Q: What does rev-vdW-DF2 give for the DMATMS/Mo(110) adsorption system with a bare substrate surface (coverage 0.89 per nm², reacted: split into SiC4H12N (on Mo) and CH3 (on Mo), 1 Si-C bond opened) (remark: the same calculation in r2SCAN+rVV10 missed its lab check; other products may be lower)?
A: The reactive adsorption energy from the gas (negative if exothermic) is -2.08 eV.

Task: estimate the r2SCAN-D4//ωB97X-D3(BJ) result for the gas-phase dissociative electron attachment e⁻ + Ru(OMe)3 → Ru(OMe)2 + OCH3⁻ (remark: not checked against measurements).
Answer: thermochemical threshold energy at 0 K 1.50 eV

Q: What does r2SCAN meta-GGA give for the point defect Be$_{Ga}$ in beta-Ga$_{2}$O$_{3}$ (fourfold-coordinated (tetrahedral) Ga site, net charge -1)?
A: The on-site force constant of Be (softest direction) is 7.0 eV/Å², the on-site force constant of Be (intermediate direction) is 12.2 eV/Å² and the on-site force constant of Be (stiffest direction) is 15.4 eV/Å².

Q: What does HSE06 hybrid DFT give for a vacancy of C in C (space group Fd-3m) (charge -1, spin 3/2, about Td symmetry) (remark: such values missed their lab check; not corrected for spin contamination; values under 150 MHz may be the supercell's)?
A: The zero-field splitting D (spin-spin part only) is 0.00 MHz and the size of the zero-field splitting E (spin-spin part only) is 0.00 MHz.

Q: What does PBE0-D3(BJ)//ωB97X-D3(BJ) give for gaseous Co(NH2)2⁺ (quintet, cation of: diamidocobalt) (remark: the triplet is spin-contaminated, so the true gap may differ much)?
A: The electronic energy of the triplet relative to the quintet is 0.22 eV.

Task: estimate the r2SCAN+rVV10 result for the band of the umbrella of CH3 bonded to O (mixed with the C-C stretch of CH bonded to two C; one mode per cell) at the reacting site after the step O-H* + Hf(MeCp)2Me(OMe) → O-Hf(MeCp)2(OMe)* + CH4 on hydroxyl-terminated α-Al$_{2}$O$_{3}$(0001) (15.3 μ-OH/nm²) (simulation cell of 1.4 nm²) (remark: not checked against measurements; the product may have lower forms).
Answer: infrared intensity (per cell, field normal to the surface) 0.0 km/mol

Task: estimate the RPBE//rev-vdW-DF2 result for the reaction CO2* → CO* + O* on Ru(0001) precovered with 11.8 O per nm² (1.02 nm² cell) (remark: it binds differently on the clean surface).
Answer: energy of the transition state less that on the clean surface, both relative to the gas 1.51 eV

Task: estimate the r2SCAN+rVV10 result for a nonpolar o-phase (Pbcn) HfO$_{2}$ (111) film with 5 layers of metal ions and vacuum on both sides (Miller indices referred to a 4.9 × 5.7 × 5.2 Å cell, 1 HF adsorbed per 48 Å² surface cell on each side) (remark: not checked against measurements; sensitive to the arrangement of H; the k-mesh can miss a band edge).
Answer: ionisation energy (mean of both faces) 7.63 eV, electron affinity (mean of both faces) 2.61 eV and calculated band gap (counting any surface states) 5.0 eV

Task: estimate the PBEsol on r2SCAN+rVV10 geometries result for perovskite-phase CaTiO$_{3}$ (film orientation (001), biaxial strain 0%, space group Pnma (No. 62), pseudocubic frame with a ≤ b) (remark: this method missed its lab check).
Answer: optical permittivity along a 6.29, optical permittivity along b 6.29 and optical permittivity along c 6.28

Task: estimate the ωB97M-V//r2SCAN+rVV10 result for the reaction N-H* + SiH3Me → N-SiH2Me* + H2 (SiH3Me = methylsilane) on a-Si$_{3}$N$_{4}$ surface bearing 4.3 NH$_{2}$ groups and 4.3 NH groups per nm² (supercell area of 1.16 nm²) (remark: r2SCAN+rVV10 missed its lab check on barriers; its edge-sharing tetrahedra may be unusually reactive; one patch of a glass that a learned potential made; the slab has a lower form).
Answer: activation barrier (from the adsorbed state) 1.66 eV and transition-state energy (relative to the separated reactants) 1.19 eV

Task: estimate the ωB97M-V//ωB97X-D3(BJ) result for the gas-phase dissociation n-C6H14⁺ → CH3CHCH2CH2CH2CH3 + H⁺ (parent molecule: hexane) (remark: not checked against measurements).
Answer: dissociation energy at 0 K 7.74 eV

Q: What does HSE06 hybrid DFT give for the point defect Mg$_{Hf}$ in CdI2-type HfS$_{2}$?
A: The transition level above valence band (0/-2) is 0.51 eV and the transition level below conduction band (0/-2) is 1.33 eV.

Task: estimate the PBE0-D3(BJ) result for the gas-phase reaction LaCp2(OSiMe3) → LaCp2 + OSiMe3 (remark: not checked against measurements).
Answer: bond dissociation enthalpy at 298 K 522.0 kJ/mol and reaction entropy at 298 K and 1 bar 147 J/(mol K)

Task: estimate the LDA on r2SCAN+rVV10 geometries result for a freestanding ZnO thin film with (110) surfaces and 3 cation layers derived from the Fm-3m rocksalt structure (nothing adsorbed on either face) (remark: not checked against measurements).
Answer: energy of the crystal that it was cut from relative to the bulk wurtzite (P63mc) phase 216.6 meV per cation

Q: What does RPBE//rev-vdW-DF2 give for CoH(PF3) adsorbed on Al/Co-terminated CoAl(110) (remark: the same calculation in rev-vdW-DF2 missed its lab check; a ligand is bound by another atom than usual; the program warned about an electronic state; some starts fell apart, so it may be short-lived)?
A: The formation energy (against Co(s), HF(g), PH3(g) and H2(g)) is -1.40 eV.

Task: estimate the r2SCAN meta-GGA result for polar orthorhombic (Pca21) ZrO$_{2}$ with In on 6.25% of the cation sites and compensating vacancies on 1.56% of the O sites ((001)-oriented film at +2% biaxial strain, single Zr$_{30}$In$_{2}$O$_{63}$ special quasirandom structure) (remark: not checked against measurements).
Answer: mean static permittivity (at fixed strain) 28.1, static permittivity normal to the film (at fixed strain) 30.5, mean optical permittivity 4.96, static permittivity along the long axis a (at fixed strain) 22.1, static permittivity along b (at fixed strain) 31.8 and static permittivity along the polar axis c (at fixed strain) 30.5

Task: estimate the HSE06 ΔSCF on r2SCAN+rVV10 geometries result for a Cl atom (bonded to Si; Cl-Si 2.14 Å; one of 2 alike) of intact adsorbed SiHCl3 on a-InGaZnO$_{4}$ functionalized with OH at 6.9 groups/nm² (adsorption density 0.86 nm⁻²) (remark: not checked against measurements; one small patch, and a learned potential made the glass; the surface is metastable, as it has a lower form; at best metastable, as a reacted form is lower; a bond of the surface opens).
Answer: core-level Cl 2p3/2 binding-energy shift (relative to Cl bonded to Si in gaseous SiHCl3) -2.61 eV

Q: What does r2SCAN+rVV10 give for a bilayer of α-In2Se3 (fourfold side up) on α-In2Se3 (fourfold side down) sliding from AbBcA BaCcB to AbBcA CbAaC stacking (under a vertical pressure of 0.5 GPa, sites lettered from the bottom, anions in capitals) (remark: not checked against measurements; a layer's own planes slip at some shifts, so it may keep its form only by symmetry)?
A: The lattice constant (fixed at the lone layer's) is 4.028 Å, the change in the electrostatic potential step (vacuum above minus below) is -44.7 mV, the switchable 2D polarization (half the magnitude of the change in the vertical dipole per area) is 0.198 pC/m and the peak interlayer shear stress is 428 MPa.

Q: What does RPBE on r2SCAN geometries give for the point defect Ga$_{Si}$ in NiSi (space group Pnma, orthorhombic) (remark: not checked against measurements)?
A: The solution energy (against bulk Ga and bulk Si) is 0.18 eV.

Task: estimate the B2GP-PLYP-D3(BJ)//ωB97X-D3(BJ) result for gaseous AlF3(OMe2) (name: (dimethyl ether)trifluoroaluminium) (remark: not checked against measurements).
Answer: vertical ionization energy 12.59 eV and adiabatic ionization energy (the cation is in loosely held pieces) 11.05 eV

Q: What does rev-vdW-DF2//r2SCAN+rVV10 give for the reaction [C2H3O2]* + WCl5 → Cl* + [C2H3O2]WCl4 at a full inhibitor layer of acetic acid (bound by AcOH + OH* → C2H3O2* + H2O; 3.4 per nm²), less one molecule per cell, on amorphous SiO$_{2}$ with 4.1 OH per 100 Å² of surface (supercell area of 1.45 nm²) (remark: not checked against measurements; one patch of a glass that a learned potential made; the slab has a lower form)?
A: The reaction energy (from the separated reactants to the adsorbed products) is -0.85 eV and the reaction energy (from the separated reactants to the separated products) is -0.19 eV.

Task: estimate the PBE0-D3(BJ)//ωB97X-D3(BJ) result for the gas-phase dissociation SiH3(SMe) → SiH3 + SMe (remark: not checked against measurements).
Answer: bond dissociation energy at 0 K 3.47 eV

Q: What does HSE06 hybrid DFT give for W on Sc's site in ScAl7N8 (space group Cm) (an ordered alloy)?
A: The zero phonon line (electron capture at charge +2) is 2.81 eV, the relaxation energy (electron capture at charge +2) is 0.76 eV, the mean phonon energy (electron capture at charge +2) is 94 meV, the lower bound on the Huang Rhys factor (electron capture at charge +2) is 8.1, the classical barrier to nonradiative capture (electron capture at charge +2) is 1.37 eV and the emission peak if radiative (electron capture at charge +2) is 2.05 eV.

Q: What does HSE06 hybrid DFT give for the F$_{i}$-v$_{Si}$ associate in Si (charge 0, spin 1/2, about Cs symmetry, nucleus: Si with 4 Si at 2.35 to 2.36 Å, 3.74 Å from the atom with the most spin, mean of 2 alike) (remark: the isotropic part lacks core polarization)?
A: The principal ²⁹Si hyperfine value (smallest in size) is -28.0 MHz, the principal ²⁹Si hyperfine value (middle in size) is -29.3 MHz and the principal ²⁹Si hyperfine value (largest in size) is -40.1 MHz.